Simulation summary

crystal, case, theory, remark, energy per atom to break the cluster up completely into isolated adatoms on the surface [eV]
"Cu_4 on bare Ge(100)-p(2×2) featuring buckled surface dimers, no passivation", "lowest form found, unreacted with the surface", rev-vdW-DF2, the same calculation in r2SCAN+rVV10 missed its lab check; an atom lies within the surface; may include a change of the surface itself; includes the cost of raising sunken adatoms to the surface; a cluster reacted with the surface in this method, -0.14